{"compound": "Cd2Hg2S3Se", "space_group": "Amm2", "method": "LDA", "volume per atom [Å3/atom]": 25.4}